Calculated properties

| Formula | Space group | System | Functional | Mean absorption of a small sphere in water from 400 to 700 nm [μm² per μm³] | Mean absorption of a small sphere in water from 700 to 1350 nm [μm² per μm³] | Mean ε2 of the transitions between bands from 800 to 2500 nm |
|---|---|---|---|---|---|---|
| CaPd2Ge2 | I4/mmm | wavelength: 633, thickness: 10 | GGA-PBEsol | 27.3 | 6.8 | 25.3 |